HSE06 (relaxed in HSE06) + transition-state theory with r²SCAN prefactors gives H interstitial in amorphous InGaZnO4 (168-atom sample no. 7) (remark: a learned potential made the glass; the activation energy is too high, to judge by measurements) an activation energy Ea for diffusion of the defect with charge +1 between 100 and 400 °C of 1.20 eV and a log10 of the pre-exponential factor of the diffusion coefficient in cm²/s, q = +1, from 100 to 400 °C of -1.1. r²SCAN+rVV10 predicts that TaCl5 adsorbed on α-cristobalite SiO2(101) with 2.4 –OSi(CH3)3 and 2.4 –OH per nm² (coverage 0.61 per nm², intact) (remark: not checked against measurements; distant slab atoms move, so it may depend on the cell's size; one of several forms of this termination) has an adsorbate binding energy Eb (more negative = stronger binding) of -0.90 eV.